cubic spinel MgV2O4 ((001)-plane biaxial strain: +3%) was studied in optB88-vdW (remark: not the ground state), where its net spin moment equals 0.56 μB/atom.